| compound | space group | case | method | result |
|---|---|---|---|---|
| wurtzite GaN | P63mc | Ge on Ga's site next to In on Ga's site | HSE06 | pairing energy (isolated defects minus complex) for (Ge_Ga–In_Ga)^+1 from Ge_Ga^+1 + In_Ga^0 0.04 eV |
| Lu0.125Y0.875VO3 | Pnma | random alloy | r2SCAN+U | average sphere-integrated spin moment magnitude per V atom 1.52 μ_B |